## monoclinic Ga2O3, substitutional Ca on the Ga site (CaGa), charge +1, spin 1, on the Ga site with 6 O at a mean 2.00 Å, about C1 symmetry, nucleus: Ca with 6 O at 2.16 to 2.31 Å, part of the defect, 2.31 Å from the atom with the most spin
PBEsol on HSE06 geometries results
⁴³Ca quadrupolar coupling constant CQ: -2.87 MHz
Voronoi atomic spin population ρ: -0.003 electrons

## monoclinic HfO2 (P21/c, monoclinic), substitutional Ca on the Hf site complexed with substitutional Sn on the Hf site (CaHf–SnHf), charge -1, spin 1/2, about C1 symmetry, nucleus: Ca with 7 O at 2.19 to 2.44 Å, part of the defect, 2.44 Å from the atom with the most spin
DD-PBE0 on HSE06 geometries results
remark: this charge is never the stable one
⁴³Ca quadrupolar coupling constant CQ: -4.45 MHz
Voronoi atomic spin population ρ: 0.010 electrons

## cubic Y2O3 (Ia-3), Ca on Y's site next to Ca on Y's site, charge -1, spin 1/2, on the Y site with 6 O at a mean 2.28 Å and the Y site with 6 O at a mean 2.28 Å, about C1 symmetry, nucleus: Ca with 6 O at 2.30 to 2.49 Å, part of the defect, 2.49 Å from the atom with the most spin
r²SCAN on HSE06 geometries results
remark: this charge is never the stable one
⁴³Ca quadrupolar coupling constant CQ: -3.94 MHz
Voronoi atomic spin population ρ: -0.004 electrons

## 4H-SiC, substitutional Ca on the Si site (CaSi), 4H polytype, charge -1, spin 1/2, on the quasi-cubic site of Si, about Cs symmetry, nucleus: Ca with 5 C at 2.23 to 2.95 Å, part of the defect, 2.23 Å from the atom with the most spin
r²SCAN on HSE06 geometries results
⁴³Ca quadrupolar coupling constant CQ: -2.82 MHz
Voronoi atomic spin population ρ: 0.069 electrons

## monoclinic ZrO2 (P21/c), Ca on Zr's site next to interstitial H, charge 0, spin 1/2, about C1 symmetry, nucleus: Ca with 1 H at 2.21 Å and 7 O at 2.22 to 2.50 Å, part of the defect, 2.5 Å from the atom with the most spin
DD-PBE0 on HSE06 geometries results
remark: this charge is never the stable one
⁴³Ca quadrupolar coupling constant CQ: -1.53 MHz
Voronoi atomic spin population ρ: 0.006 electrons

## α-Al2O3 (R-3c, rhombohedral), substitutional Ca on the Al site complexed with substitutional Mg on the Al site (CaAl–MgAl), charge -1, spin 1/2, about C1 symmetry, nucleus: Ca with 6 O at 2.08 to 2.33 Å, part of the defect, 2.12 Å from the atom with the most spin
DD-PBE0 on HSE06 geometries results
⁴³Ca quadrupolar coupling constant CQ: -4.96 MHz
Voronoi atomic spin population ρ: 0.018 electrons

## wurtzite AlN, substitutional Ca on the Al site (CaAl), charge +1, spin 1, about Cs symmetry, nucleus: Ca with 5 N at 2.16 to 2.85 Å, part of the defect, 2.23 Å from the atom with the most spin
PBEsol on HSE06 geometries results
remark: the sign means little, as η is near 1
⁴³Ca quadrupolar coupling constant CQ: -2.59 MHz